Computed values

ZrCdCSe [P3m1, #156], (11-20) surface plane, 6.0 Å slab
functional: LDA
ionization potential (IP): 3.56 eV

WSSe [C2/m, #12], atomically thin sheet, 2 layers thick
functional: rev-vdW-DF2
ionization potential (IP): 5.28 eV

SnZrS4 [P2/m, #10], atomically thin sheet, 1-layer
functional: optB88-vdW
ionization potential (IP): 6.80 eV

alpha-aluminum oxide [R-3c, #167], (0001) surface plane, 4.3 Å slab
functional: PBEsol
ionization potential (IP): 5.59 eV

Ga2NAs [Pmn2_1, #31], (100) surface plane, 3.6 Å slab
functional: PBEsol
ionization potential (IP): 5.53 eV

cesium lithium chromate (CsLiCrO4) [F-43m, #216], (110) surface plane, 5.8 Å slab
functional: PBE0
remark: doubtful
ionization potential (IP): 6.99 eV

corundum-type indium(III) oxide [R-3c, #167], (0001) surface plane, 9.7 Å slab
functional: PBEsol
ionization potential (IP): 6.56 eV
experiment: In2O3 (Ia-3): ionisation energy 8.15 eV

SnSi2Ge3 [P3m1, #156], (11-20) surface plane, H-passivated thin film, t = 4.0 Å
functional: PBE
ionization potential (IP): 4.96 eV